Relaxed structures from a DFT study of interstitial H near the interface of amorphous Al2O3 on monolayer MoS2

They can include metastable forms and reference structures, such as a clean host or a free molecule. Learned potentials proposed many of the starting structures, and made any amorphous part.

A periodic cell (Al120H17Mo32O188S64, net moment 1 μB), relaxed in HSE06+D3(BJ):
421
Lattice="12.6898 10.9897 0 -12.6898 10.9897 0 0 0 19.6064" pbc="T T T"
S -4.486 4.586 1.525
S -1.304 4.584 1.537
S 5.027 4.575 1.544
S -6.062 7.334 1.535
S -2.901 7.342 1.536
S 0.278 7.328 1.528
S 3.45 7.316 1.539
S 6.61 7.322 1.544
S -7.652 10.075 1.549
S -4.485 10.078 1.546
S 5.036 10.065 1.536
S 8.199 10.072 1.538
S -6.072 12.825 1.545
S 3.454 12.814 1.533
S 6.616 12.823 1.526
S 9.787 12.828 1.539
S 1.844 15.535 1.54
S -4.488 15.567 1.546
S 5.031 15.567 1.526
S 3.483 18.326 1.51
S 0.256 1.853 1.602
S 1.849 4.576 1.567
S -10.822 10.063 1.59
S -1.337 10.081 1.557
S 1.879 10.065 1.563
S 11.356 10.076 1.567
S -9.237 12.824 1.552
S -2.9 12.829 1.559
S 0.248 12.844 1.607
S -1.311 15.584 1.572
S -2.904 18.32 1.556
S 0.269 18.32 1.591
Mo 1.916 17.379 3.012
Mo -2.901 3.68 3.07
Mo 0.265 3.685 3.115
Mo 3.445 3.664 3.092
Mo -4.483 6.412 3.068
Mo -1.311 6.419 3.065
Mo 1.86 6.416 3.079
Mo 5.026 6.403 3.084
Mo -9.226 9.148 3.092
Mo 3.461 9.142 3.081
Mo -6.063 9.159 3.085
Mo -2.904 9.165 3.092
Mo 0.258 9.154 3.072
Mo 6.617 9.158 3.08
Mo 9.771 9.17 3.094
Mo -10.825 11.919 3.093
Mo -7.653 11.907 3.085
Mo -4.492 11.906 3.085
Mo -1.322 11.9 3.104
Mo 1.868 11.913 3.08
Mo 5.034 11.903 3.069
Mo 8.193 11.909 3.069
Mo 11.359 11.914 3.095
Mo 3.45 14.642 3.07
Mo -6.077 14.653 3.087
Mo -2.903 14.666 3.096
Mo 0.261 14.67 3.129
Mo 6.618 14.655 3.065
Mo -4.502 17.398 3.081
Mo -1.336 17.411 3.118
Mo 5.045 17.398 3.067
Mo 0.24 20.164 3.118
S 0.267 1.842 4.637
S -4.49 4.582 4.608
S -1.331 4.614 4.612
S 1.864 4.596 4.636
S 5.029 4.576 4.628
S -6.066 7.321 4.614
S -2.896 7.325 4.608
S 0.27 7.329 4.611
S 3.445 7.319 4.625
S 6.606 7.327 4.621
S -10.824 10.071 4.592
S -7.646 10.075 4.626
S -4.487 10.077 4.631
S -1.312 10.066 4.63
S 1.854 10.06 4.576
S 5.035 10.078 4.617
S 8.188 10.088 4.625
S 11.345 10.107 4.634
S -9.232 12.821 4.617
S -6.074 12.823 4.627
S -2.912 12.828 4.622
S 0.279 12.818 4.639
S 3.461 12.816 4.604
S 6.613 12.827 4.607
S 9.768 12.844 4.605
S -4.497 15.571 4.63
S -1.33 15.586 4.639
S 1.879 15.591 4.616
S 5.035 15.564 4.604
S -2.941 18.326 4.621
S 3.453 18.298 4.608
S 0.136 18.402 4.784
H -0.697 18.865 5.777
H -10.686 10.622 6.6
H 1.991 10.621 6.599
H -4.306 6.943 6.777
H -4.3 17.93 6.783
H -3.6 12.902 7.05
H 9.11 12.935 7.061
O -1.265 3.498 7.326
H -9.454 13.307 7.333
H 3.236 13.303 7.33
O -1.261 14.488 7.329
O 2.27 2.619 7.374
O 2.272 13.607 7.375
O -10.385 10.88 7.481
O 2.302 10.882 7.476
O -2.062 20.081 7.631
O -1.01 6.563 7.699
O -4.142 6.875 7.724
O -2.1 9.126 7.669
O -1.003 17.542 7.696
O -4.139 17.861 7.731
O -0.307 0.622 7.841
O -0.311 11.619 7.841
O -7.946 13.018 7.789
O 4.748 13.018 7.79
O 0.78 8.877 7.872
O -3.201 12.619 7.874
O 9.502 12.617 7.876
O 0.79 19.854 7.864
O -6.038 15.548 8.021
O 6.657 15.547 8.02
O 3.873 4.778 8.122
Al -0.655 4.876 8.122
O 1.099 5.33 8.072
O 3.879 15.765 8.127
Al -0.641 15.855 8.134
O 1.111 16.318 8.084
Al 1.37 1.295 8.241
Al -1.39 2.025 8.185
Al -2.425 7.536 8.198
Al -0.66 9.86 8.232
Al 1.367 12.286 8.242
Al -1.407 13.01 8.175
Al -2.42 18.51 8.206
Al -0.646 20.843 8.233
Al 0.794 7.128 8.311
O 2.753 7.56 8.33
Al 0.827 18.11 8.338
O 2.761 18.547 8.348
O -8.116 9.882 8.443
O 4.581 9.885 8.439
Al -7.422 14.585 8.415
Al 5.275 14.583 8.416
Al 2.222 4.043 8.484
Al -10.135 9.361 8.49
Al 2.537 9.359 8.485
Al 2.231 15.025 8.491
Al -5.542 6.066 8.619
O -7.049 7.128 8.6
O 5.637 7.128 8.598
Al -5.548 17.056 8.622
Al -7.507 11.594 8.704
Al 5.189 11.592 8.703
Al 3.981 6.404 8.781
Al 3.991 17.387 8.788
O -5.836 12.057 9.131
O 6.86 12.054 9.131
O 0.516 2.744 9.21
O 0.526 13.745 9.215
Al -7.144 8.719 9.385
Al 5.545 8.721 9.382
Al -4.116 12.383 9.402
Al 8.58 12.38 9.401
O -10.305 12.084 9.678
O 2.38 12.081 9.68
O -1.792 1.918 9.94
O -1.094 4.817 9.853
O -2.56 7.207 9.9
O -1.796 12.912 9.93
O -1.089 15.807 9.859
O -2.553 18.199 9.906
O 0.258 7.3 10.009
O -0.634 9.901 10.015
O 0.263 18.29 10.018
O -0.638 20.882 10.011
O 2.646 3.745 10.167
O -10.507 9.645 10.247
O 2.186 9.641 10.248
O -3.303 11.02 10.17
O 9.391 11.011 10.162
O -7.413 14.365 10.204
O 5.287 14.366 10.206
O 2.659 14.729 10.173
O -5.066 6.186 10.319
O -5.783 9.344 10.253
O 6.909 9.341 10.252
O -5.064 17.177 10.32
O 3.726 6.149 10.535
O -7.804 11.522 10.511
O 4.888 11.522 10.51
O 3.732 17.135 10.541
O -4.639 13.557 10.633
O 8.057 13.552 10.633
Al 1.632 2.369 10.659
Al -0.885 3.267 10.682
Al 1.637 13.36 10.663
Al -0.877 14.25 10.681
Al -1.138 6.389 10.75
Al -1.445 11.273 10.811
Al 11.249 11.269 10.812
Al -1.133 17.377 10.761
O -8.02 8.559 10.9
O 4.671 8.56 10.899
Al 0.603 8.834 10.91
Al -6.453 12.905 10.861
Al 6.243 12.902 10.861
Al 0.606 19.827 10.917
Al -9.536 11.126 10.959
Al 3.156 11.122 10.955
Al 4.017 4.437 11.113
Al -4.432 10.093 11.091
Al 8.26 10.091 11.089
Al 4.026 15.423 11.119
Al -3.726 7.137 11.321
Al -3.725 18.126 11.326
O 0.179 0.926 11.386
O 0.167 11.936 11.386
Al 3.444 7.547 11.64
Al 3.448 18.533 11.645
Al -7.033 9.952 11.743
Al 5.659 9.951 11.742
O 0.518 3.24 11.837
Al -5.823 5.603 11.789
O -3.494 8.827 11.843
O 9.199 8.826 11.845
O 0.524 14.239 11.84
Al -5.825 16.595 11.789
O -2.106 3.528 12.024
O -5.603 11.164 11.992
O 7.09 11.163 11.99
O -2.104 14.514 12.024
O -2.422 6.222 12.099
O 1.784 7.919 12.132
O -10.056 12.651 12.149
Al -3.819 14.108 12.059
Al 8.871 14.107 12.06
O -2.422 17.209 12.102
O 1.788 18.91 12.136
O -0.099 5.691 12.243
O 2.634 12.649 12.152
O -0.097 16.685 12.248
O 5.345 4.96 12.286
O -0.607 8.416 12.315
O 5.348 15.948 12.293
O -0.604 19.408 12.319
O -8.754 10.345 12.426
O 3.937 10.344 12.425
O -2.021 10.828 12.492
O 10.668 10.828 12.492
O 2.897 4.374 12.64
O -6.78 13.265 12.618
O 5.913 13.264 12.619
O 2.902 15.363 12.645
O -4.951 4.309 12.673
O -4.919 6.787 12.737
O 7.771 6.787 12.739
O -4.952 15.3 12.672
Al 0.776 1.541 12.913
Al 0.774 12.536 12.914
Al -2.106 9.115 13.024
Al -2.103 20.105 13.028
Al 1.026 4.428 13.092
Al -1.715 4.934 13.084
Al 0.483 7.159 13.121
Al 1.029 15.421 13.097
Al -1.714 15.919 13.085
Al 0.488 18.15 13.127
O -6.453 9.024 13.178
O 6.237 9.023 13.177
O -3.835 12.79 13.193
O 8.857 12.789 13.194
O 4.033 7.131 13.319
O 4.037 18.12 13.322
Al -5.571 12.238 13.607
Al 7.12 12.237 13.608
Al -9.468 13.697 13.617
Al 3.223 13.697 13.621
Al -2.34 12.038 13.698
Al 10.351 12.037 13.699
Al -6.576 14.798 13.678
Al 6.116 14.797 13.682
O -11.255 11.025 13.784
O 1.431 11.025 13.781
Al -9.52 10.835 13.868
Al 3.167 10.836 13.864
Al 3.41 5.591 14.005
Al 3.415 16.579 14.009
O -0.665 1.55 14.075
O 1.496 2.857 14.132
Al -4.546 5.716 14.094
O 1.58 5.878 14.128
Al 4.932 8.409 14.15
O -0.666 12.542 14.077
O 1.497 13.847 14.135
Al -4.546 16.702 14.093
O 1.585 16.869 14.13
Al -7.755 8.409 14.153
O -0.482 4.346 14.298
O -3.02 4.792 14.297
O -0.481 15.337 14.301
O -3.021 15.777 14.296
O 4.365 3.877 14.472
O -3.199 8.648 14.455
O 9.493 8.646 14.457
O 4.367 14.864 14.478
O -0.576 7.146 14.65
Al -5.177 9.146 14.739
Al 7.511 9.145 14.739
O -8.93 12.289 14.657
O 3.759 12.287 14.658
O -0.572 18.137 14.653
O -5.713 10.906 14.784
O 6.977 10.904 14.784
O -5.783 13.602 14.808
O 6.91 13.601 14.81
O -6.101 16.231 14.791
O 6.591 16.231 14.793
O -9.004 9.506 14.923
O 3.683 9.505 14.92
O -0.955 9.751 14.893
O -0.955 20.74 14.893
Al -12.406 10.945 15.092
Al 0.282 10.947 15.091
O -2.887 11.419 15.198
O 9.802 11.418 15.198
Al -0.077 2.831 15.375
Al -0.077 13.821 15.378
O -6.636 8.248 15.48
O 6.051 8.248 15.478
Al 0.08 5.642 15.649
O -4.186 6.558 15.698
Al -2.528 7.126 15.735
Al 0.08 16.632 15.654
O -4.187 17.546 15.697
Al -2.53 18.117 15.736
O 3.665 5.854 15.799
O 3.668 16.844 15.801
Al -2.75 4.347 16.02
Al -0.127 8.375 15.971
Al -2.633 9.795 16.004
Al 10.056 9.795 16.005
Al -2.751 15.336 16.021
Al -0.126 19.364 15.975
O 0.526 1.293 16.244
O -1.864 2.815 16.215
Al 4.457 4.327 16.232
O 1.171 9.625 16.177
O 0.527 12.283 16.244
O -1.864 13.806 16.217
Al 4.455 15.316 16.239
O 1.172 20.613 16.176
O -1.652 5.671 16.384
O -4.418 9.624 16.405
O 8.271 9.622 16.405
Al -8.58 12.425 16.403
Al 4.109 12.423 16.404
O -1.654 16.661 16.383
O 0.702 4.115 16.463
Al -9.788 9.528 16.495
Al 2.901 9.528 16.493
O 0.701 15.105 16.467
Al -5.561 5.503 16.572
O 0.992 7.002 16.595
Al -5.593 11.01 16.622
Al 7.097 11.009 16.622
Al -5.635 13.74 16.568
Al 7.056 13.74 16.57
Al -5.562 16.494 16.571
O 0.993 17.99 16.6
O -1.768 8.346 16.747
Al -2.814 12.381 16.662
Al 9.877 12.381 16.663
O -1.768 19.336 16.749
O 3.389 3.013 16.811
O -4.32 4.127 16.766
O 3.388 14 16.814
O -4.322 15.118 16.766
O -6.925 12.3 16.867
O 5.765 12.299 16.867
O -6.748 15.073 17.034
O 5.943 15.072 17.036
Al 2.662 6.614 17.089
O -4.502 12.427 17.123
O 8.188 12.425 17.124
Al 2.664 17.603 17.09
Al -7.087 8.074 17.166
Al 5.601 8.074 17.164
O -9.661 11.192 17.195
O 3.028 11.19 17.195
O -9.025 8.139 17.295
O 3.663 8.139 17.294
O -2.1 10.982 17.461
O 10.591 10.982 17.461
Al 2 3.827 17.596
O -6.336 6.647 17.645
O 6.353 6.647 17.644
Al 2 14.814 17.601
O -6.706 9.777 17.68
O 5.983 9.777 17.678
Al -11.307 11.788 17.671
Al 1.381 11.784 17.67
H -1.321 10.854 18.031
H 11.368 10.852 18.032
O 2.643 5.294 18.187
O 2.65 16.28 18.185
H -7.199 10.204 18.384
H 5.487 10.205 18.379
O 1.554 2.373 18.549
O 1.55 13.358 18.549
O -12.355 10.848 18.652
O 0.331 10.848 18.653
H 0.594 10.096 19.177
H 0.606 21.115 19.212
H 0.992 2.392 19.341
H 0.994 13.378 19.345

A periodic cell (Al120H17Mo32O188S64, charge -1), relaxed in HSE06+D3(BJ):
421
Lattice="12.6898 10.9897 0 -12.6898 10.9897 0 0 0 19.6064" pbc="T T T"
S -4.395 4.585 1.526
S -5.963 7.338 1.522
S -2.81 7.339 1.542
S 0.362 7.323 1.541
S 3.53 7.31 1.548
S -7.551 10.085 1.531
S -4.388 10.083 1.543
S 5.114 10.063 1.539
S 8.276 10.071 1.545
S -5.982 12.83 1.547
S 3.534 12.809 1.515
S 6.698 12.819 1.523
S 1.924 15.531 1.484
S -4.403 15.572 1.548
S 5.125 15.567 1.501
S 3.6 18.342 1.457
S 0.335 1.842 1.62
S -1.218 4.579 1.552
S 1.931 4.568 1.582
S 5.109 4.571 1.554
S 6.688 7.323 1.55
S -10.753 10.053 1.594
S -1.25 10.076 1.564
S 1.956 10.061 1.565
S 11.432 10.068 1.59
S -9.16 12.817 1.561
S -2.81 12.835 1.559
S 0.327 12.838 1.599
S 9.868 12.825 1.55
S -1.231 15.6 1.565
S -2.819 18.326 1.57
S 0.325 18.341 1.558
Mo 2.005 17.411 2.908
Mo 3.53 14.651 3.032
Mo 5.129 17.402 3.038
Mo -2.822 3.678 3.08
Mo 0.348 3.677 3.13
Mo 3.529 3.657 3.102
Mo -4.399 6.413 3.067
Mo -1.227 6.416 3.078
Mo 1.943 6.411 3.092
Mo 5.107 6.402 3.093
Mo -9.118 9.131 3.057
Mo 3.54 9.142 3.084
Mo -5.972 9.164 3.073
Mo -2.817 9.164 3.096
Mo 0.343 9.152 3.082
Mo 6.693 9.161 3.087
Mo 9.84 9.172 3.109
Mo -10.745 11.908 3.103
Mo -7.564 11.905 3.083
Mo -4.401 11.909 3.083
Mo -1.235 11.9 3.103
Mo 1.95 11.916 3.072
Mo 5.109 11.907 3.063
Mo 8.268 11.908 3.075
Mo 11.434 11.912 3.11
Mo -5.988 14.654 3.092
Mo -2.815 14.675 3.095
Mo 0.353 14.679 3.095
Mo 6.699 14.657 3.054
Mo -4.422 17.399 3.085
Mo -1.239 17.432 3.135
Mo 0.303 20.128 3.145
S 0.349 1.828 4.649
S -4.418 4.584 4.607
S -1.251 4.609 4.623
S 1.949 4.589 4.648
S 5.116 4.572 4.635
S -5.993 7.323 4.602
S -2.817 7.324 4.614
S 0.354 7.327 4.623
S 3.528 7.321 4.633
S 6.687 7.329 4.628
S -10.722 10.04 4.583
S -7.562 10.063 4.61
S -4.403 10.078 4.628
S -1.228 10.07 4.636
S 1.939 10.07 4.58
S 5.109 10.086 4.618
S 8.257 10.092 4.636
S 11.417 10.101 4.65
S -9.146 12.807 4.622
S -5.984 12.82 4.627
S -2.818 12.835 4.617
S 0.369 12.838 4.623
S 3.534 12.841 4.588
S 6.683 12.835 4.604
S 9.839 12.842 4.617
S -4.406 15.573 4.633
S -1.225 15.587 4.627
S 5.104 15.572 4.575
S 1.96 15.654 4.553
S -2.863 18.324 4.631
S 3.502 18.285 4.566
S 0.153 18.432 4.888
H -0.802 18.973 5.728
H -10.645 10.61 6.585
H 2.005 10.655 6.615
H -4.307 6.953 6.786
H -4.302 17.913 6.789
H -3.772 12.617 6.95
H 9.092 12.85 7.042
O -1.267 3.473 7.334
H -9.463 13.275 7.342
H 3.221 13.267 7.333
O -1.262 14.444 7.305
O 2.262 2.588 7.388
O 2.266 13.591 7.384
O -10.403 10.849 7.492
O 2.264 10.892 7.516
O -1.009 6.541 7.71
O -4.132 6.87 7.731
O -2.101 9.115 7.712
O -1.003 17.459 7.749
O -4.141 17.828 7.736
O -2.084 20.031 7.677
O -0.356 11.61 7.829
O -3.305 12.521 7.78
O -7.946 13 7.796
O 4.755 13.02 7.805
O -0.326 0.589 7.857
O 0.769 8.862 7.892
O 9.492 12.577 7.869
O 0.765 19.816 7.893
O -6.043 15.53 8.024
O 6.702 15.534 8.02
Al -0.657 4.848 8.132
O 3.871 4.761 8.118
O 1.098 5.307 8.082
Al -1.543 12.949 8.059
O 3.938 15.784 8.07
O 1.121 16.281 8.08
Al 1.353 1.264 8.249
Al -1.409 1.994 8.179
Al -2.422 7.516 8.213
Al -0.622 15.758 8.188
Al -2.415 18.444 8.219
Al 0.785 7.107 8.316
O 2.747 7.551 8.342
Al -0.66 9.855 8.253
Al 1.306 12.306 8.27
Al 0.786 18.063 8.332
O 2.76 18.526 8.34
Al -0.67 20.808 8.25
O -8.086 9.88 8.419
O 4.576 9.884 8.436
Al -7.421 14.565 8.417
Al 5.314 14.582 8.41
Al 2.311 15.055 8.417
Al 2.228 4.023 8.481
Al -10.175 9.325 8.486
Al 2.514 9.353 8.492
Al -5.525 6.058 8.626
O -7.024 7.126 8.588
O 5.631 7.113 8.593
Al -5.552 17.036 8.621
Al -7.487 11.578 8.705
Al 5.204 11.586 8.697
Al 3.976 6.387 8.777
Al 4.017 17.396 8.768
O 6.871 12.043 9.133
O 0.5 2.714 9.227
O -5.823 12.056 9.155
O 0.518 13.723 9.254
Al -7.134 8.72 9.366
Al 5.532 8.707 9.371
Al -4.076 12.388 9.414
Al 8.595 12.362 9.412
O -10.328 12.054 9.689
O 2.319 12.082 9.712
O -1.971 12.892 9.798
O -1.825 1.892 9.932
O -1.095 4.783 9.862
O -2.56 7.174 9.913
O -1.074 15.679 9.908
O -2.547 18.117 9.917
O 0.245 7.281 10.014
O -0.618 9.927 10.047
O 0.25 18.233 10.03
O -0.65 20.851 10.032
O 2.739 14.771 10.1
O 2.649 3.72 10.163
O 6.888 9.333 10.248
O -10.52 9.612 10.247
O -3.342 10.963 10.174
O 9.384 10.98 10.174
O -7.411 14.349 10.206
O 5.332 14.392 10.21
O -5.069 6.163 10.335
O -5.783 9.318 10.262
O 2.169 9.641 10.256
O -5.076 17.155 10.322
O 3.726 6.122 10.531
O -7.809 11.501 10.511
O 4.875 11.544 10.493
O 3.774 17.139 10.525
Al 1.725 13.471 10.639
O 8.063 13.527 10.647
Al 1.633 2.353 10.664
Al -0.883 3.221 10.681
O -4.637 13.541 10.652
Al -0.84 14.024 10.687
Al -1.141 6.352 10.76
Al -1.584 11.236 10.79
Al 11.228 11.241 10.822
Al -1.127 17.263 10.755
O 4.657 8.541 10.887
O -8.033 8.572 10.869
Al 0.595 8.806 10.917
Al 3.153 11.128 10.942
Al -6.443 12.885 10.859
Al 6.248 12.896 10.867
Al 0.586 19.779 10.92
Al -9.541 11.093 10.953
Al 4.021 4.411 11.112
Al -4.453 10.052 11.125
Al 8.247 10.06 11.091
Al 4.069 15.438 11.117
Al -3.726 7.105 11.335
Al -3.713 18.071 11.325
O 0.134 0.925 11.4
O -0.164 12.171 11.387
Al 3.443 7.519 11.633
Al 3.445 18.542 11.617
Al -7.047 9.935 11.739
Al 5.651 9.93 11.734
O 0.523 3.224 11.842
Al -5.819 5.574 11.809
O 9.192 8.783 11.829
O 0.609 14.284 11.83
Al -5.825 16.57 11.794
O -3.496 8.789 11.859
O -2.1 3.49 12.033
O -5.615 11.142 12.003
O 7.078 11.145 11.988
O -2.423 6.183 12.109
O 1.785 7.894 12.128
O 2.599 12.641 12.123
Al -3.807 14.082 12.073
Al 8.872 14.082 12.076
O -2.07 14.403 12.053
O -2.43 17.122 12.1
O 1.783 18.885 12.127
O -0.098 5.666 12.247
O -10.067 12.624 12.151
O 5.345 4.938 12.291
O -0.607 8.394 12.323
O 5.344 15.947 12.338
O -0.095 16.67 12.281
O -8.767 10.32 12.426
O 3.934 10.34 12.395
O -0.602 19.393 12.35
O -2.078 10.788 12.504
O 10.649 10.795 12.507
O 2.901 4.345 12.637
O -6.79 13.244 12.619
O 5.897 13.252 12.626
O 2.935 15.332 12.62
O 7.781 6.756 12.744
O -4.949 15.274 12.675
O 7.737 15.269 12.681
O -4.913 6.759 12.753
Al 0.765 1.522 12.921
Al 0.731 12.586 12.867
Al -2.121 20.068 13.01
Al 1.028 4.405 13.098
Al -1.714 4.897 13.093
Al 0.486 7.13 13.123
Al -2.105 9.087 13.053
Al 1.063 15.427 13.111
Al -1.694 15.843 13.079
Al 0.499 18.134 13.143
O -6.456 9.007 13.173
O 6.236 8.997 13.16
O -3.856 12.763 13.205
O 8.85 12.76 13.205
O 4.038 7.102 13.306
O 4.05 18.125 13.269
Al -5.584 12.214 13.611
Al 7.11 12.215 13.61
Al -9.469 13.67 13.616
Al 3.224 13.686 13.634
O 1.384 11.014 13.673
Al -2.35 12.025 13.692
Al 10.346 12.01 13.715
Al -6.579 14.772 13.68
Al 6.088 14.776 13.732
Al 3.125 10.8 13.821
O -11.26 11.004 13.79
Al -9.524 10.808 13.872
Al 3.417 5.563 13.997
Al 3.5 16.555 13.967
O -0.671 1.532 14.09
O 1.496 2.835 14.138
Al -4.538 5.68 14.102
O 1.589 5.856 14.121
Al 4.937 8.381 14.135
O -0.673 12.523 14.086
O 1.497 13.831 14.138
Al -4.531 16.655 14.086
O 1.636 16.843 14.135
Al -7.751 8.378 14.152
O -0.478 4.325 14.308
O -3.02 4.745 14.305
O -0.462 15.316 14.321
O -3.012 15.713 14.293
O 4.364 3.853 14.473
O -3.213 8.614 14.471
O 9.51 8.609 14.455
O 4.331 14.857 14.535
O -0.573 7.118 14.648
O 3.747 12.235 14.613
Al -5.177 9.127 14.74
Al 7.519 9.117 14.738
O -8.93 12.264 14.657
O -0.52 18.125 14.686
O -5.716 10.884 14.792
O 6.984 10.872 14.779
O -5.794 13.577 14.813
O 6.895 13.565 14.82
O -6.094 16.205 14.787
O 6.604 16.204 14.793
O -8.992 9.486 14.929
O 3.67 9.472 14.871
O -0.975 9.726 14.857
Al 0.266 10.933 15.025
O -0.953 20.732 14.957
Al -12.391 10.918 15.115
O -2.884 11.406 15.202
O 9.798 11.4 15.217
Al -0.084 2.808 15.388
Al -0.076 13.791 15.384
O -6.625 8.231 15.479
O 6.051 8.227 15.467
Al 0.068 5.619 15.66
O -4.184 6.512 15.715
Al 0.086 16.606 15.67
O 3.793 16.96 15.701
O -4.176 17.507 15.689
Al -2.531 18.1 15.748
O 3.669 5.833 15.789
Al -2.543 7.106 15.758
Al -2.776 4.327 16.039
Al -0.128 8.356 15.95
Al -2.637 9.779 16.002
Al 10.077 9.778 16.02
Al -2.747 15.308 16.023
Al -0.112 19.341 16.012
O 1.179 9.594 16.074
O -1.874 2.799 16.235
Al 4.457 4.308 16.232
O 0.541 12.238 16.219
O -1.855 13.782 16.235
O 1.201 20.57 16.17
O 0.535 1.273 16.258
O -1.663 5.649 16.392
Al 2.895 9.484 16.447
O -4.415 9.606 16.411
O 8.282 9.588 16.399
Al -8.575 12.409 16.403
Al 4.119 12.361 16.353
Al 4.317 15.372 16.404
O -1.652 16.64 16.379
O 0.698 4.095 16.474
Al -9.766 9.523 16.509
O 0.688 15.074 16.502
Al -5.598 5.461 16.57
O 0.99 6.982 16.593
Al -5.592 10.988 16.629
Al 7.105 10.977 16.62
Al -5.635 13.715 16.572
Al 7.015 13.71 16.581
Al -5.559 16.465 16.564
O 1.022 17.932 16.648
O -1.76 8.333 16.741
Al -2.808 12.357 16.672
Al 9.865 12.363 16.681
O 3.389 2.995 16.807
O -4.352 4.092 16.778
O 3.348 13.88 16.767
O -4.319 15.09 16.766
O -1.765 19.303 16.771
O -6.922 12.281 16.871
O 5.761 12.25 16.856
O 5.89 15.044 17.026
O -6.747 15.05 17.032
Al 2.735 17.603 16.985
Al 2.662 6.591 17.077
O -4.499 12.404 17.129
O 8.173 12.401 17.133
Al 5.603 8.048 17.155
Al -7.074 8.053 17.166
O 3.04 11.127 17.156
O -9.655 11.184 17.199
O -9.008 8.135 17.308
O 3.666 8.112 17.266
O -2.092 10.954 17.461
O 10.582 10.965 17.483
Al 2.004 3.809 17.6
O -6.346 6.617 17.647
O 6.357 6.623 17.629
Al 1.401 11.724 17.638
Al 2.006 14.703 17.569
O 5.995 9.742 17.677
O -6.698 9.755 17.684
Al -11.297 11.781 17.69
O 2.965 16.113 17.875
H -1.315 10.801 18.026
H 11.358 10.831 18.055
O 2.655 5.276 18.177
H -7.149 10.156 18.431
H 5.496 10.173 18.374
O 1.552 13.287 18.547
O 1.568 2.362 18.563
O 0.367 10.726 18.571
O -12.341 10.799 18.624
H 0.649 10.163 19.288
H 0.629 21.206 19.328
H 1.03 2.379 19.373
H 1.001 13.297 19.35
